Simulation summary

crystal & space group & method & remark & formation energy per atom [eV atom⁻¹] \\
\hline
Mg7Pt2Au2 & Imm2 & r²SCAN+D3(BJ) & doubtful: it includes the strain energy of another functional's geometry & -0.64 \\
Ca$_{3}$TaNb$_{3}$N$_{8}$ & R$\bar{3}$m & PET-MAD-S 1.6 (machine-learned potential) & - & -1.36 \\
Mg2Si3O8 & C2/m & rSCAN & doubtful: it includes the strain energy of another functional's geometry & -2.99 \\
Au$_{7}$Cd$_{3}$ & C2/m & PET-MAD-S 1.6 (machine-learned potential) & - & -0.15 \\